{"formula": "Si(100)-2×1 with the dangling bond of every dimer atom saturated by one H", "case": "etch step F2(g) → F (on a further Si and a further Si) + F (on the site's neighbour Si), with the surface's Si-Si parted (the first reaction of F2 near the Si-Si back bond of (*Si)2(*SiH)SiH; biaxially strained by -2%), computational cell spanning 1.14 nm² in the surface plane", "xc": "rev-vdW-DF2//r²SCAN+rVV10", "remark": "not checked against measurements", "E(product) − E(separated reactants) [eV]": -5.26}
{"formula": "H-elimination step cyclo[CH2CH2CH2CH2CH2CH2CH2CH]* → cyclo[CH2CH2CH2CH2CH2CH2CHCH]* + H* on an Ir(100) slab", "xc": "optB88-vdW//rev-vdW-DF2", "remark": "not checked against measurements", "ΔE of reaction with adsorbates at infinite separation [eV]": -0.68}
{"formula": "(100) surface of Si0.5Ge0.5 in the 2×1 reconstruction with one Cl at each end of every dimer", "case": "etch step (*Si)GeCl3 + *Ge-Cl → *Si + *Ge + GeCl4(g) (GeCl4 leaving, with a neighbour's Cl; once the site has reacted with 2 Cl2), at the Ge that starts bonded to Cl at 2.18, Cl at 2.18, Cl at 2.19, Cl at 2.78 and Si at 2.53 Å, whose 2.53 Å bond breaks, 1.22 nm² cell", "xc": "HSE06-D3(BJ)//r²SCAN+rVV10 with a ωB97M-V cluster correction", "remark": "not checked against measurements; includes the strain of a crowded layer; may include the relief of strain in an etched pit; one random arrangement of the alloy", "reaction energy with the products still on the surface, before desorption [eV]": -0.55}
{"formula": "reaction Hf(N(CH3)2)Cp(NH)* → Hf(N(CH3)2)(Cp)* + NH* on Hf/N-terminated HfN(100)", "xc": "r²SCAN+rVV10//rev-vdW-DF2", "remark": "this method puts whole depositions too far uphill", "ΔE of reaction with adsorbates at infinite separation [eV]": 1.59}
{"formula": "reaction SiH4* + F* → SiH3* + HF* on Si-terminated ZrSi2(021) (axes c < a < b)", "xc": "RPBE//rev-vdW-DF2", "remark": "not checked against measurements", "ΔE of reaction with adsorbates at infinite separation [eV]": 0.24}
{"formula": "otherwise unpassivated AlN(10-10) surface", "case": "reaction H2O(g) + C2H5* → OH* + C2H6(g) (exchange with a surface group; the molecule's H atom bonds to the surface group's C atom, and the rest of the molecule stays on the surface) at a surface Al atom, H* on an N next to the site, 1.23 nm² cell", "xc": "rev-vdW-DF2//r²SCAN+rVV10", "remark": "not checked against measurements", "net reaction energy including product desorption, from separated reactants to separated products [eV]": -1.28}
{"formula": "fluorosilicate glass (SiOF) with 7% F (modelled as Si36F8O68)", "case": "reaction Si-O + H2S → Si-SH + H-O of one molecule with one Si-O bond, at one 1.61 Å bond picked as typical, with the attacked Si bonded to 4 O, and the leaving O to 2 Si at an angle of 168° to the bond", "xc": "rev-vdW-DF2 on r²SCAN+rVV10 geometries", "remark": "the same calculation in r2SCAN+rVV10 missed its lab check on reaction energies; the glass is a bond-switching model", "reaction energy relative to the gas-phase molecule and the pristine glass (negative = exothermic) [eV]": 0.96}
{"formula": "the reaction SiBrCl2* → SiCl2* + Br* on Si-terminated HfSi(210) (axes b < c < a)", "xc": "rev-vdW-DF2", "remark": "not checked against measurements", "ΔE of reaction with adsorbates at infinite separation [eV]": -0.30}